Simulation summary

## MoVTe₄ (#164), neutral point defect Va_{Te} (site 2 of 4), 36-atom cell, from the pure elements
r2SCAN+rVV10 results
formation energy: 0.4 eV